DFT results

compound & case & method & remark & result \\
\hline
gaseous IrH(SiHCl2)(acac)(cod) & acac: acetylacetonate, cod: 1,5-cyclooctadiene & ωB97X-D3(BJ) & - & molecular dipole moment 5.43 D \\
amorphous In-Ga oxide (In:Ga = 2:1) & O atom (bonded to 2 In and 1 Ga; 2.69 Å from the defect) at an O vacancy holding two H (charge +2; as one H on metal and a hydroxyl; the missing O was bonded to 4 In; nearest metals In at 2.1 Å, In at 2.2 Å, In at 2.5 Å, In at 2.6 Å and Ga at 3.6 Å) & DFT-r2SCAN & such values missed their lab check; a learned potential made the glass & ¹⁷O QCC (C_Q) 6.09 MHz; EFG tensor asymmetry 0.32 \\
all-amorphous HfO$_2$-on-In$_2$O$_3$ stack & O vacancy (charge +2; at the interface; nearest its centre are O at 1.9 Å, O at 2.0 Å and O at 2.3 Å) in a stack & PBEsol on HSE06 geometries & atoms' shifts narrowly missed their lab check; one small model of the interface; includes a wider rearrangement of the stack & defect-induced initial-state O 1s binding-energy shift for one atom 3.3 Å from the defect center (highest value among 3 site types at that distance) 0.35 eV; defect-induced initial-state ΔE$_B$(O 1s) for one atom at a distance of 3.4 Å from the defect center 0.11 eV; defect-induced initial-state ΔE$_B$(O 1s) for one atom at a distance of 3.5 Å from the defect center 0.34 eV; defect-induced initial-state ΔE$_B$(O 1s) for one atom at a distance of 3.6 Å from the defect center 0.02 eV; defect-induced initial-state ΔE$_B$(In 3d) for one atom at a distance of 3.8 Å from the defect center 0.38 eV \\
amorphous InGaZnO4 & Ga atom (bonded to 4 O; 3.86 Å from the defect) at an O vacancy (charge +2; the missing O was bonded to 1 In and 2 Zn; nearest metals Zn at 2.0 Å, In at 2.2 Å, Zn at 2.4 Å, Ga at 2.7 Å and Ga at 2.7 Å) & HSE06 on r2SCAN geometries & such values missed their lab check; a learned potential made the glass & nuclear quadrupole coupling constant C_Q of ⁷¹Ga 11.1 MHz \\